At the r2SCAN+rVV10 level, I-42d CuPN2(101) on R-3m Ba2PCl(10-14) shows a work per unit area to separate the interface into two free surfaces of 2.00 J/m², a shortest interfacial contact distance of 2.16 Å and an interface dipole potential of 2.65 eV.

At the r2SCAN level, a crystalline Au/a-ZrO2 stack, with 2 O/nm² at the interface (remark: a learned potential made the glass) shows a Φ_m,vac (separated metal slab) of 6.154 eV and a work of separation with slabs frozen at the interface geometry of 2.020 J/m².

According to r2SCAN+rVV10 with HSE06 band edges, the Fm-3m Li2O(111)/P63/mmc CuAlO2(10-10) interface has a valence band discontinuity ΔE_v (positive if higher in Li2O) of 0.94 eV and a conduction band discontinuity ΔE_c (positive if higher in Li2O) of 4.11 eV.

At the r2SCAN+rVV10 level, Fm-3m ZrO2(110) (distorted by relaxation)/P42/mnm MoO2(100) (remark: this method missed its lab check) shows a bulk static ε_zz of the film material (z along the film normal) of 37.8 and a bulk electronic dielectric constant of the film material normal to the interface of 5.33.

According to dielectric-dependent PBE0, a-La0.7Zr0.3O1.65/Si3Ge (remark: a learned potential made the glass; this method failed its lab check) has a computed band-gap energy of the gate insulator of 5.469 eV.

At the r2SCAN with HSE06 band edges level, a Ru3Pb/a-SiO2 stack (remark: a learned potential made the glass; doubtful) shows a p-type Schottky barrier height of 5.065 eV.

At the r2SCAN+rVV10 level, Sn(100) on V-ended V2AlC(0001) (211 MAX structure) shows a reversible work per unit area to separate the interface into two free surfaces of 3.48 J/m², an adhesion work (no more than twice the surface energy of the metal) of 1.19 J/m², an equilibrium wetting angle θ_eq of 0 deg and an equilibrium interface separation d_eq of 2.24 Å.

At the r2SCAN+rVV10 level, Ti(0001)/layered boron nitride-type BN(0001) (remark: this method failed its lab check) shows a reversible work per unit area to separate the interface into two free surfaces of 0.91 J/m², an adhesion work (no more than twice the surface energy of the metal) of 0.91 J/m² and an equilibrium wetting angle θ_eq of 128 deg.

At the r2SCAN+rVV10 with HSE06 band edges level, the Pnma GeS(001)/Fm-3m TbN(100) interface (remark: 4f levels left out) shows a valence band discontinuity ΔE_v (positive if higher in GeS) of 0.26 eV and a conduction band discontinuity ΔE_c (positive if higher in GeS) of 1.22 eV.

At the r2SCAN+rVV10 level, P42/mnm MgF2(101)/Fm-3m Ir(111) (remark: this method missed its lab check) shows an out-of-plane optical permittivity ε_∞,⊥ of the film of 1.98.

At the r2SCAN with HSE06 band edges level, the interface between ScRe2 and Ge(111) (remark: this method failed its lab check) shows an n-type Schottky barrier height of 0.50 eV and a p-type Schottky barrier height of 0.15 eV.

According to r2SCAN+rVV10 with HSE06 band edges, CoAl(110)/LiCl(110) has an n-type Schottky barrier height of 3.60 eV.

At the r2SCAN+rVV10 with HSE06 band edges level, Cu(111)/baddeleyite-type HfO2(001) shows an n-type Schottky barrier height of 1.74 eV.

According to r2SCAN+rVV10 with HSE06 band edges, P63/mmc Ti2AlC(0001) on C2/c LaNbO4(110) (remark: this method failed a lab check: a barrier's change between two metals on one substrate) has an n-type Schottky barrier height of 0.48 eV and a p-type Schottky barrier height of 4.79 eV.

At the r2SCAN with HSE06 band edges level, a TaV/a-HfSiO4 stack (remark: a learned potential made the glass; doubtful) shows a p-type Schottky barrier height of 4.564 eV.

According to r2SCAN+rVV10, NiAl(110) on La-ended La2SiO5(010) (X1 oxyorthosilicate structure) (remark: this method failed its lab check) has a reversible work per unit area to separate the interface into two free surfaces of 1.03 J/m², an adhesion work (no more than twice the surface energy of the metal) of 1.03 J/m² and an equilibrium wetting angle θ_eq of 119 deg.

At the r2SCAN level, aluminum occupying Ge or Si lattice sites at the interface of Si0.75Ge0.25 on (110)-oriented silicon (2D concentration of 0.6×10¹⁴ atoms per cm²) (remark: the alloy is an ordered stand-in) shows an energy change on moving the impurity from bulk silicon to the interface of -0.14 eV and an energy to transfer the dopant from the Si0.75Ge0.25 interior to the interface of 0.02 eV.

At the HSE06 with spin–orbit coupling level, the interface of SiGe (25% Ge) with Si on Si0.25Ge0.75(001) shows a conduction band discontinuity ΔE_c (positive if higher in Si) of -0.198 eV, a valence band discontinuity ΔE_v (positive if higher in Si0.75Ge0.25) of 0.122 eV, a computed energy gap of Si0.75Ge0.25 of 0.704 eV and a computed energy gap of Si of 0.627 eV. In experiments on the interface of Si with Si0.75Ge0.25, the conduction band offset is 0 eV (in size, film, strained, on unstrained Si (y = 0), error 60 meV, in situ x-ray photoemission). In experiments on the interface of Si0.75Ge0.25 with Si, the valence band offset is 0.13 eV (Si0.75Ge0.25's edge is the higher).

According to r2SCAN, a Mg3Be/a-SiO2 stack (remark: a learned potential made the glass) has a metal gate effective work function of 3.341 eV and a Φ_m,vac (separated metal slab) of 3.510 eV.

At the r2SCAN+rVV10 level, Zr(0001)/Mo5Si3(101) shows an equilibrium interface separation d_eq of 1.91 Å.

According to r2SCAN+rVV10, Pm-3m FeCo(110)/Pnma BaH2(100) has a shortest interfacial contact distance of 1.68 Å and an interface dipole potential of 2.21 eV.

At the r2SCAN+rVV10 with HSE06 band edges level, a bilayer with GaSe on top of GeH shows a conduction band discontinuity ΔE_c (positive if higher in GaSe) of -0.190 eV.

According to r2SCAN+rVV10 with HSE06 band edges, Fm-3m PbS(111) on Pmn21 Cu3PSe4(010) has a valence band discontinuity ΔE_v (positive if higher in PbS) of 0.81 eV.

According to r2SCAN+rVV10 with HSE06 band edges, P-6m2 MoP(0001) on P3221 SiO2(10-10) (remark: this method failed a lab check: a barrier's change between two metals on one substrate) has an n-type Schottky barrier height of 3.32 eV and a p-type Schottky barrier height of 4.55 eV.

According to r2SCAN+rVV10, P-4m2 AlGaAs2(100) [zincblende (110)]/R-3m Ba3V2O8(01-12) has a work per unit area to separate the interface into two free surfaces of 1.32 J/m², a shortest interfacial contact distance of 1.85 Å and an interface dipole potential of 2.54 eV.

According to r2SCAN+rVV10 with HSE06 band edges, the I-42d ZnGeP2(110)/Fm-3m Na2O(110) interface has a valence band discontinuity ΔE_v (positive if higher in ZnGeP2) of 2.58 eV and a conduction band discontinuity ΔE_c (positive if higher in ZnGeP2) of 0.86 eV.

At the r2SCAN+rVV10 level, F-43m BAs(110)/P21/m V2O5(001) shows a work per unit area to separate the interface into two free surfaces of 0.94 J/m², a shortest interfacial contact distance of 1.39 Å and an interface dipole potential of -2.09 eV.

At the r2SCAN+rVV10 with HSE06 band edges level, a bilayer with antimonene on top of InSe shows a conduction band discontinuity ΔE_c (positive if higher in antimonene) of 0.573 eV.

At the r2SCAN+rVV10 level, R-3m Bi4Se3(0001)/Pbam Ca2SnO4(010) (remark: this method failed a lab check: work of separation) shows a work per unit area to separate the interface into two free surfaces of 0.50 J/m².

According to r2SCAN+rVV10, Pm-3m HfIr3(111)/P63/mmc Sc2O2S(0001) (remark: this method failed a lab check: work of separation) has a work per unit area to separate the interface into two free surfaces of 1.34 J/m².

At the r2SCAN+rVV10 level, TiAl(101)/tetragonal zirconia-type HfO2(001) (remark: this method failed a lab check: a work of adhesion's change between two substrates) shows a reversible work per unit area to separate the interface into two free surfaces of 1.87 J/m², an adhesion work (no more than twice the surface energy of the metal) of 1.87 J/m² and an equilibrium wetting angle θ_eq of 95 deg.

According to r2SCAN with HSE06 band edges, the interface between VPt and CdTe(001) (remark: this method failed its lab check) has an n-type Schottky barrier height of 0.74 eV and a p-type Schottky barrier height of 0.50 eV.